First-principles data

At the DFT (r2SCAN) level, one F atom replacing one O atom in amorphous Ga-Zn oxide (Ga:Zn atomic ratio 1:1) (at an O site originally bonded to Ga at 1.85 Å, Ga at 1.86 Å, Ga at 1.87 Å, Fermi level at the conduction band minimum, against ½F2 and ½O2) (remark: a learned potential made the glass; not checked against measurements; one site in one model; the ion has left its site, so it's more like an interstitial near a neutral vacancy; includes a lasting rearrangement of the glass) shows an E_form, charge state -1 of 0.75 eV.
At the r²SCAN on r²SCAN+rVV10 geometries level, S-site-doped 2H-WS2 (P63/mmc) with an atomic ratio Se/(S + Se) of 2.08% (7.7×10²⁰ cm⁻³) (bulk layered crystal, periodic array of neutral dopants, at the undoped r2SCAN+rVV10 lattice, no spin-orbit coupling) (remark: not checked against measurements) shows a number of free charge carriers in the host bands per impurity atom of 0.00.
At the PBEsol on HSE06 geometries level, the Sn–Cd complex (Sn_{Ga}–Cd_{Ga}) in wurtzite GaN (space group P63mc) (charge +1, spin 1/2, about Cs symmetry, nucleus: N with 3 Ga at 1.90 to 1.92 Å and 1 Cd at 2.13 Å, 3.57 Å from the atom with the most spin, mean of 2 alike) shows an isotropic ¹⁴N hfcc of 1.18 MHz, a ¹⁴N anisotropic hyperfine constant b (A∥ = a + 2b) of 2.68 MHz, a C_Q(¹⁴N) of 0.68 MHz and a local spin population from Voronoi analysis of 0.053 electrons.
According to r²SCAN+rVV10//rev-vdW-DF2, the reaction cyclo[CH(SiCl2)CHCHCHCH]* → cyclo[CH(SiCl)CHCHCHCH]* + Cl* on Si/Ti-terminated Ti5Si3(0001) (remark: the same calculation in rev-vdW-DF2 missed its lab check; run without spin, with rev-vdW-DF2's change with spin added; the program warned about an electronic state; the path may rise further; only an estimate, as no saddle converged; the top lies below the separated reactants or products) has a forward barrier E_a,fwd, referenced to the adsorbed reactant of -0.09 eV.
At the one-shot HSE06 on r²SCAN+rVV10 orbitals and geometries level, a freestanding HfO2 membrane with (111) faces and 5 cation layers, derived from the polar oIII polymorph (Pca2_1) (polar axis c, 1×2 cell, with 1 × (O²⁻ added on the positive face and O²⁻ taken off on the negative face) per 90 Å² cell) (remark: not checked against measurements) shows a ΔE per added surface charge pair vs. the bare slab (ΔE < 0 is favorable) of -0.706 eV and an ionization energy shift with respect to the bare film (referenced to the bulk band edge, average of both faces) of 0.02 eV.
At the HSE06 + transition-state theory with r²SCAN prefactors level, one F atom replacing one O atom in amorphous In-Ga oxide (In:Ga atomic ratio 1:1) (mean over sites) (remark: a learned potential made the glass; not checked against measurements; a lower hop is often missed; one hop doesn't show how mobile it is) shows a log₁₀(k/s⁻¹) for the lowest-barrier F hop to another site, q = +1, 100 °C of -3.9, a log₁₀(k/s⁻¹) for the lowest-barrier F hop to another site, q = +1, 250 °C of 0.9 and a log₁₀(k/s⁻¹) for the lowest-barrier F hop to another site, q = +1, 400 °C of 3.6.
At the DFT (r2SCAN) level, a Ga atom (bonded to 5 O; 3.14 Å from the defect) at an O vacancy holding one H (charge -1; as H on metal; the missing O was bonded to 2 Ga and 1 Zn; nearest metals Ga at 1.3 Å, Ga at 1.7 Å, Zn at 2.1 Å, Ga at 3.0 Å and Ga at 3.5 Å) in amorphous indium gallium zinc oxide with an atomic ratio of In:Ga:Zn = 1:4:1 (remark: such values missed their lab check; a learned potential made the glass; metals trap two of the electrons, and in HSE06 such forms are almost never as stable as charge +1) shows a C_Q (e²qQ/h) of ⁷¹Ga of 14.3 MHz and a η_Q of 0.62.
According to rev-vdW-DF2 with spin-orbit coupling, a bilayer of ZrSSe (Se-Zr-S from the bottom) on SnSe2 in AbC BaC stacking (sites lettered from the bottom, anions in capitals, strained to a common lattice) (remark: not checked against measurements) has an E_VBM(Γ) − E_vac (top side) of -5.927 eV, a layer-resolved VBM weight (layer 1, numbered bottom to top) of 75 %, a layer-resolved VBM weight (layer 2, numbered bottom to top) of 25 %, a conduction band minimum at M relative to the top vacuum level of -5.410 eV, a contribution of layer 1 from the bottom to the conduction band minimum of 98 % and a contribution of layer 2 from the bottom to the conduction band minimum of 2 %.
According to r²SCAN on r²SCAN+rVV10 geometries, a C atom (in C4H10AlO; bonded to 3 H and C; one of 2 alike) of the adsorbed product of the step AlMe2(OiPr) → AlMe(OiPr)* + Me* on pristine aluminum (111) substrate (coverage 0.91 per nm²) (remark: the product may have lower forms; the hole is probably overscreened in this small cell) has a final-state Bader charge of C, including the core-hole charge of -1.10 e and a ΔN_Bader of the adsorbate (core-hole state minus ground state, overestimates charge transfer) of 0.68.
According to r²SCAN on HSE06 geometries, Mn replacing Ti (Mn_{Ti}) in rutile O2Ti (space group P42/mnm) (charge -1, spin 2, about D2h symmetry, nucleus: O with 3 Ti at 1.95 Å, 4.55 Å from the atom with the most spin, mean of 2 alike) has a ¹⁷O quadrupolar coupling constant C_Q of 1.13 MHz and a local spin population from Voronoi analysis of 0.003 electrons.
According to rev-vdW-DF2, dissociation of adsorbed Co(CH3NC(CH3)NCH2) into adsorbed Co and adsorbed CH3NC(CH3)NCH2 on Co/Si-terminated CoSi2(110) (remark: this method missed its lab check; an earlier saddle may be higher) has a forward barrier E_a,fwd, referenced to the adsorbed reactant of 0.28 eV.
According to HISS, nitrogen on the oxygen site near the interface of a-Al2O3 on a-In3GaZn2O8 (0.1 Å into the amorphous In3GaZn2O8 from interface 1, at a site bonded to 1 Al + 1 Ga + 1 In, Fermi level at the VBM of amorphous In3GaZn2O8, against N2 molecules and O2 molecules) (remark: one site in one model; not checked against measurements) has an E_form(q = 0) of 4.97 eV and an E_form(q = -1) of 7.29 eV.
At the DFT (r2SCAN) level, an O atom (bonded to 1 In, 1 Ga and 1 Zn; 3.88 Å from the defect) at interstitial H (charge +1; as a hydroxyl; nearest metals Zn at 2.5 Å, Ga at 2.7 Å, In at 2.8 Å, Zn at 3.0 Å and Zn at 3.1 Å) in amorphous indium gallium zinc oxide with an atomic ratio of In:Ga:Zn = 1:3:6 (remark: such values missed their lab check; a learned potential made the glass) shows a C_Q(¹⁷O) of 5.56 MHz and a η_Q of 0.14.
At the DFT (r2SCAN) level, a Zn atom (bonded to 3 O at 1.88 to 1.89 Å) in amorphous indium gallium zinc oxide with an atomic ratio of In:Ga:Zn = 5:1:6 (defect-free, quenched sample 5) (remark: such values missed their lab check; a learned potential made the glass) shows a ⁶⁷Zn C_Q of 57.9 MHz and a η_Q of 0.13.
According to r²SCAN+rVV10, tetragonal (P42/nmc) ZrO2 with Se on 1.56% of the anion sites (stress-free, Zr32O63Se cell) (remark: not checked against measurements) has a calculated band-gap energy (counting any defect levels) of 3.63 eV.
According to rev-vdW-DF2, HCN adsorbed on RuAl(110) exposing both Al and Ru atoms (remark: this method missed its lab check) has an adsorption energy ΔE_ads (exothermic negative) of -2.29 eV and a ΔE_f (vs. CH4(g), NH3(g), H2(g)) of 0.92 eV.
At the optB88-vdW//rev-vdW-DF2 level, Ni(acac)2 adsorbed on Al/Ni-terminated NiAl(110) precovered with 4.9 C2H5 per nm² (1.64 nm² cell, acac: acetylacetonate) (remark: the same calculation in rev-vdW-DF2 missed its lab check on clean surfaces) shows an adsorption energy ΔE_ads (exothermic negative) of -1.05 eV.
According to rev-vdW-DF2, Al(N(CH3)2)3 adsorbed on Al/Cu-terminated θ-CuAl2(101) (remark: this method missed its lab check) has an adsorption energy ΔE_ads (exothermic negative) of -2.40 eV and a formation energy (reference phases: Al(s), CH4(g), NH3(g), H2(g)) of 2.57 eV.
According to DFT (r2SCAN), a regular O atom near the interface of amorphous SiO2 on rutile SnO2(101) (1.9 Å into the amorphous SiO2 from interface 1, total charge +1, reaction: O-H → H on another O, sought towards the channel's middle) (remark: one path at one site in one model; a route with other bond changes is lower; only H's modes are counted; not checked against measurements) has a zero-point energy of the transition state minus that of the reactant state, with hydrogen of -0.126 eV, a zero-point energy of the transition state minus that of the reactant state, with deuterium of -0.089 eV, a ZPE(transition state) − ZPE(final state) for hydrogen of -0.139 eV, a zero-point vibrational energy correction to the reverse activation barrier, deuterium isotope of -0.099 eV, a zero-point energy contribution to ΔE of reaction, with hydrogen of 0.014 eV and a ΔE_ZPE (reaction, D) of 0.010 eV.
According to DD-r²SCAN, the vacancy–Be complex (V_{As}–Be_{Ga}) in cubic AsGa (net spin 0 μB at charge +2 and 1 μB at charge +1) (remark: one charge is never the lowest (negative U); other motions may carry the capture; such barriers missed their lab check, and real ones can be far lower) has a Marcus activation energy for electron capture by the defect in charge state +2 of 0.13 eV.
According to r²SCAN+rVV10, the reaction Si-O + CH3OH → Si-OCH3 + H-O of one molecule with one Si-O bond in non-crystalline Si2N2O (at one 1.63 Å bond picked for a low transition state and for a low product, with the attacked Si bonded to 3 O and 1 N, and the leaving O to 2 Si at an angle of 120° to the bond) (remark: this method missed its lab check on reaction energies; a learned potential made the glass; the attacked bond doesn't fully break) has a ΔG_rxn (25 °C, each gas at 1 bar) of -0.02 eV, a ΔG_rxn (400 °C, each gas at 1 bar) of 0.73 eV and a ΔG_rxn (900 °C, each gas at 1 bar) of 1.67 eV.
At the r²SCAN with HSE06 band edges level, Ga on Ca's site in CaF2 (space group Fm-3m) (in the growth that favours it most, with chemical potentials relative to the elements of 0 eV for Ga and -4.95 eV for Ca) (remark: an unsure finite-size correction; not checked against measurements) shows a defect formation energy of the -3 charge state for E_F at the valence band edge of 25.88 eV.
According to DFT (r2SCAN), a Ga atom (bonded to 4 O at 1.79 to 1.93 Å) in amorphous In-Ga oxide (In:Ga = 1:2) (defect-free, quenched sample 6) (remark: such values missed their lab check; a learned potential made the glass) has a C_Q (e²qQ/h) of ⁷¹Ga of 24.6 MHz and a η_Q of 0.47.
At the rev-vdW-DF2 level, MoOF4* dissociation to MoF4* + O* on C2H5/Mo(110) with 3.6 C2H5 species/nm² (1.12 nm² cell) (remark: this method missed its lab check on clean surfaces' barriers) shows an E_TS − E(gas-phase reactant) of -3.35 eV and a TS energy shift, covered minus clean surface, gas-referenced of 0.12 eV.